Compound & Symmetry & Functional & Electron effective mass m* [mₑ] \\
\hline
rhombohedral perovskite BiAlO$_{3}$ & - & DFT (r2SCAN) & 0.39 \\
antifluorite Ca$_{2}$Si & - & DFT (r2SCAN) & 0.49 \\
NaTl3Np2Te6 & C2/m & r²SCAN+rVV10 & 7.40 \\
CaLaAl$_{3}$O$_{7}$ & P2$_{1}$, #4 & DFT (r2SCAN) & 0.56 \\
K$_{2}$NpS$_{4}$ & I4/mmm, #139 & r²SCAN+rVV10 & 5.20 \\
perovskite RbMnF$_{3}$ & - & r²SCAN+U & 0.49 \\
RbAcPdO3 & C2/m & DFT (r2SCAN) & 0.47 \\
SrNb(BO$_{3}$)$_{2}$ & P-1, #2 & DFT (r2SCAN) & 4.00 \\